Simulation summary

formula; system; functional; remark; relative change in theoretical tensile strength from the clean GB [%]
Ru segregated to a substitutional site at the Σ5 (210)[001] STGB in fcc Cu; 30-site bicrystal (narrowest width 3.6 Å, GBs 12 Å apart) with one Ru per 0.14 nm² of GB, stretched normal to the GB plane at 0 K with the lateral cell vectors frozen; DFT-PBEsol; "not checked against measurements; too small to tell from the scatter between runs"; 9.2